Calculated properties

Ta2Al (space group I41/amd), neutral Ta vacancy (next to 4 Al and 8 Ta), 24-atom cell | HSEsol | N(E) within ~0.4 eV of EF: 0.440 states/eV per atom
La3Zn2Ga (space group Cmmm), (100) surface, 7.8 Å film | r2SCAN+D3(BJ) | surface energy per unit area: 1.02 J m-2
ZnLiRbSe2 (space group I-4m2), neutral vacancy on the Zn sublattice, 25-atom host supercell | mBEEF | net magnetic moment of the simulation cell (spin only): 2 Bohr magnetons | maximum local spin moment: 0.166 Bohr magnetons
MgRu2Sn2 (space group P4/mbm), (100) surface, 7.4 Å film | MACE-MPA-0 (machine-learned potential) | surface energy per unit area: 1.37 J m-2
Ba4Ta2O9 (space group P63/m) | PBEsol | formation energy: -3.07 eV/atom
Zr3Mo3N4 (space group R32), W substituting for Zr, 1 in 12 | r2SCAN+SOC (remark: doubtful: it includes the strain energy of another functional's geometry) | substitution energy E_sub: 2.60 eV
Al2Zn2Pd3 (space group R-3m) | LDA | N(E) within ~0.2 eV of EF: 0.260 states/eV per atom
MoSeTe (space group P63mc) | GW (G0W0 from HSE06) | computed min. direct gap: 1.706 eV
(100)-oriented NiCo3 surface (space group I4/mmm), 7.0 Å thick | r2SCAN | N(E) within ~0.2 eV of EF: 0.889 states/eV per atom | spin polarization near EF: -69.66 % | maximum local spin moment: 2.086 Bohr magnetons
V6PdPtSiGe3 (space group Pm) | MS-PBEl (remark: doubtful: it includes the strain energy of another functional's geometry) | enthalpy of mixing ΔH_mix from the Pm end members PtPdV6Si4 and PtPdV6Ge4: -0.129 meV atom⁻¹
(001)-oriented AuNiY surface (space group P21/c), 6.8 Å thick | r2SCAN+rVV10 | N(E) within ~0.2 eV of EF: 0.614 states/eV per atom
Sc4SbS2 (space group P21/m), neutral vacancy on the Sc sublattice (4-fold site), 28-atom host supercell | HSE12s | N(E) within ~0.4 eV of EF: 0.428 states/eV per atom
In5GaP5As (space group P3m1), Sb substituting for P (site 4 of 5), 1 in 20 | HISS | computed largest gap near EF: 1.170 eV | computed HOMO-LUMO energy gap ΔEHL: 1.170 eV
La6GeSe5 (space group C2/m), I-on-Se substitution (site 3 of 3), 1 of 15 replaced | r2SCAN+SOC (remark: doubtful: it includes the strain energy of another functional's geometry) | substitution energy E_sub: 2.04 eV
NiAuAgIn2 (space group P3m1), (11-20) surface, 6.6 Å film | MACE-MPA-0 (machine-learned potential) | surface energy per unit area: 0.68 J m-2
AlGaIr4Fe2 (space group P4/mmm), Co-on-Ir substitution, 1 of 16 replaced | PBEsol+DMFT | max. long-lived d moment (PM state): 2.864 Bohr magnetons | largest instantaneous d-shell magnetic moment: 3.011 Bohr magnetons
ZnCoLa (space group P31m), neutral interstitial Ar, 27-atom host supercell | HSEsol | N(E) within ~0.4 eV of EF: 0.485 states/eV per atom
PtZr2Mg (space group P4mm), neutral vacancy on the Zr sublattice (13-fold site), relative to the pure elements, supercell of 32 atoms | vdW-DF3-opt2 (remark: doubtful: it includes the strain energy of another functional's geometry) | defect formation enthalpy ΔHf: 3.38 eV
(110)-oriented WTa5C6 surface (space group C2/m), 8.9 Å thick | r2SCAN+SOC (remark: doubtful: it includes the strain energy of another functional's geometry) | surface energy per unit area: 2.40 J m-2
hexagonal YGaO3 (space group P63cm) | PBEsol | formation energy: -2.82 eV/atom
Bi3In3Se8 (space group R-3m), Si-on-Bi substitution, 1 of 6 replaced | PBEsol | N(E) within ~0.4 eV of EF: 0.232 states/eV per atom
MoBr4 (space group C2/m), neutral vacancy on the Br sublattice (site 2 of 3), 30-atom host supercell | r2SCAN | net magnetic moment of the simulation cell (spin only): 7 Bohr magnetons | maximum local spin moment: 0.951 Bohr magnetons
(10-10)-oriented Mo2Ti surface (space group P-3m1), 7.6 Å thick | r2SCAN | N(E) within ~0.2 eV of EF: 0.900 states/eV per atom
NbMoCr4 (space group F-43m), W substituting for Mo, 1 in 4 | BLYP (remark: doubtful: it includes the strain energy of another functional's geometry) | substitution energy E_sub: -0.07 eV